Simulation summary

| Crystal | Space group | Functional | Result |
|---|---|---|---|
| Hf2Mn6B | No. 225 | PET-OMat-S (machine-learned potential) | shear modulus (Hill average) 41.77 GPa; Young's modulus (Hill average) 113.6 GPa; elastic constant C11 174.0 GPa; elastic constant C12 115.4 GPa; elastic constant C44 52.95 GPa; Poisson's ratio (Hill average) 0.360 |
| ordered PbS0.25Se0.75 | No. 12 | MACE-MPA-0 (machine-learned potential) | shear modulus (Hill average) 22.06 GPa; Young's modulus (Hill average) 56.85 GPa; Poisson's ratio (Hill average) 0.288; longitudinal speed of sound in a polycrystal 3.098 km/s; transverse speed of sound in a polycrystal 1.689 km/s; elastic Debye temperature 181.6 K |
| PaAsSe | No. 129 | MACE-MPA-0 (machine-learned potential) | shear modulus (Hill average) 43.88 GPa; Young's modulus (Hill average) 113.8 GPa; elastic constant C11 135.7 GPa; elastic constant C12 88.64 GPa; elastic constant C13 62.91 GPa; elastic constant C33 142.5 GPa |
| ordered CdS0.25Te0.75 | No. 160 | r2SCAN | shear modulus (Hill average) 14.54 GPa; Young's modulus (Hill average) 39.26 GPa; elastic constant C11 67.15 GPa; elastic constant C12 33.19 GPa; elastic constant C13 30.06 GPa |
| RePd5Pb | No. 123 | PET-OMat-S (machine-learned potential) | shear modulus (Hill average) 44.90 GPa; Young's modulus (Hill average) 120.5 GPa; elastic constant C11 187.4 GPa; elastic constant C12 114.7 GPa; elastic constant C13 98.31 GPa; elastic constant C33 156.2 GPa |
| FeCo3Pd3 | No. 44 | EAM (force field) | shear modulus (Hill average) 53.14 GPa; Young's modulus (Hill average) 145.3 GPa; Poisson's ratio (Hill average) 0.367; longitudinal speed of sound in a polycrystal 4.997 km/s; transverse speed of sound in a polycrystal 2.293 km/s; elastic Debye temperature 327.5 K |
| AuCu7 | Fm-3m | MACE-MPA-0 (machine-learned potential) | shear modulus (Hill average) 47.24 GPa; Young's modulus (Hill average) 126.7 GPa; elastic constant C11 164.7 GPa; elastic constant C12 116.6 GPa; elastic constant C44 74.08 GPa; Poisson's ratio (Hill average) 0.341 |
| Al5As4Sb | I-4 | GFN1-xTB (tight binding) | shear modulus (Hill average) 25.99 GPa; Young's modulus (Hill average) 69.17 GPa; elastic constant C11 96.75 GPa; elastic constant C12 50.25 GPa; elastic constant C13 57.42 GPa; elastic constant C33 89.31 GPa |
| ZnZrO3 | R3c | rigid-ion Morse (force field) | shear modulus (Hill average) 98.86 GPa; Young's modulus (Hill average) 250.7 GPa; elastic constant C11 308.9 GPa; elastic constant C12 114.3 GPa; elastic constant C13 123.3 GPa; elastic constant C33 283.7 GPa |
| Cd2Ru3O8 | No. 12 | MACE-MPA-0 (machine-learned potential) | shear modulus (Hill average) 28.91 GPa; Young's modulus (Hill average) 79.91 GPa; Poisson's ratio (Hill average) 0.382; longitudinal speed of sound in a polycrystal 4.780 km/s; transverse speed of sound in a polycrystal 2.088 km/s; elastic Debye temperature 301.4 K |
| SrAg2Te2 | No. 139 | MACE-MPA-0 (machine-learned potential) | shear modulus (Hill average) 8.63 GPa; Young's modulus (Hill average) 24.07 GPa; energy relative to the P-3m1 structure 58.24 meV/atom; Poisson's ratio (Hill average) 0.394; longitudinal speed of sound in a polycrystal 2.760 km/s; transverse speed of sound in a polycrystal 1.155 km/s |
| Ba2AlBi5 | No. 107 | PET-OMat-S (machine-learned potential) | shear modulus (Hill average) 14.56 GPa; Young's modulus (Hill average) 38.14 GPa; elastic constant C11 65.39 GPa; elastic constant C12 31.38 GPa; elastic constant C13 15.92 GPa; elastic constant C33 50.34 GPa |
| laurite (RuS2) | - | rev-vdW-DF2 | shear modulus (Hill average) 124.5 GPa; Young's modulus (Hill average) 303.5 GPa; elastic constant C11 415.6 GPa; elastic constant C12 61.79 GPa; elastic constant C44 98.14 GPa |
| Ir4Pt3 | No. 44 | PET-OMat-S (machine-learned potential) | shear modulus (Hill average) 123.5 GPa; Young's modulus (Hill average) 323.8 GPa; Poisson's ratio (Hill average) 0.311; longitudinal speed of sound in a polycrystal 4.579 km/s; transverse speed of sound in a polycrystal 2.398 km/s; elastic Debye temperature 324.1 K |
| Nb5W4 | No. 139 | MACE-MPA-0 (machine-learned potential) | shear modulus (Hill average) 71.65 GPa; Young's modulus (Hill average) 196.4 GPa; elastic constant C11 431.5 GPa; elastic constant C12 160.0 GPa; elastic constant C13 165.1 GPa; elastic constant C33 437.6 GPa |
| HfMgTi2As2 | No. 107 | SevenNet-0 (machine-learned potential) | shear modulus (Hill average) 23.47 GPa; Young's modulus (Hill average) 66.22 GPa; elastic constant C11 158.6 GPa; elastic constant C12 103.0 GPa; elastic constant C13 100.2 GPa; elastic constant C33 193.1 GPa |
| Zr2MnIr2CuAl2 | No. 115 | MACE-MPA-0 (machine-learned potential) | shear modulus (Hill average) 48.04 GPa; Young's modulus (Hill average) 130.4 GPa; elastic constant C11 241.8 GPa; elastic constant C12 79.66 GPa; elastic constant C13 134.7 GPa; elastic constant C33 189.7 GPa |
| TlYbSe2 | No. 194 | PET-OMat-S (machine-learned potential) | shear modulus (Hill average) 21.96 GPa; Young's modulus (Hill average) 55.61 GPa; elastic constant C11 70.23 GPa; elastic constant C12 23.62 GPa; elastic constant C13 24.57 GPa; elastic constant C33 71.21 GPa |
| Mg3BN3 | No. 194 | PET-OMat-S (machine-learned potential) | shear modulus (Hill average) 25.43 GPa; Young's modulus (Hill average) 70.35 GPa; elastic constant C11 149.1 GPa; elastic constant C12 82.29 GPa; elastic constant C13 57.67 GPa; elastic constant C33 211.8 GPa |
| Nb3WMo3 | No. 42 | MACE-MPA-0 (machine-learned potential) | shear modulus (Hill average) 78.25 GPa; Young's modulus (Hill average) 213.8 GPa; Poisson's ratio (Hill average) 0.366; longitudinal speed of sound in a polycrystal 5.903 km/s; transverse speed of sound in a polycrystal 2.713 km/s; elastic Debye temperature 355.8 K |
| Co8NiAg | No. 156 | SevenNet-0 (machine-learned potential) | shear modulus (Hill average) 59.59 GPa; Young's modulus (Hill average) 161.9 GPa; elastic constant C11 326.0 GPa; elastic constant C12 214.9 GPa; elastic constant C13 93.50 GPa; elastic constant C33 293.3 GPa |
| Ti5C4N | No. 71 | MACE-MPA-0 (machine-learned potential) | shear modulus (Hill average) 205.9 GPa; Young's modulus (Hill average) 497.4 GPa; Poisson's ratio (Hill average) 0.208; longitudinal speed of sound in a polycrystal 10.59 km/s; transverse speed of sound in a polycrystal 6.431 km/s; elastic Debye temperature 980.2 K |
| Pd4Co4Si3Ge | Pm | PET-OMat-S (machine-learned potential) | shear modulus (Hill average) 53.61 GPa; Young's modulus (Hill average) 145.8 GPa; Poisson's ratio (Hill average) 0.360; longitudinal speed of sound in a polycrystal 5.271 km/s; transverse speed of sound in a polycrystal 2.466 km/s; elastic Debye temperature 352.9 K |
| RbAlHf2O6 | P4/mmm | MACE-MPA-0 (machine-learned potential) | shear modulus (Hill average) 82.85 GPa; Young's modulus (Hill average) 209.0 GPa; elastic constant C11 313.9 GPa; elastic constant C12 71.05 GPa; elastic constant C13 52.17 GPa; elastic constant C33 334.9 GPa |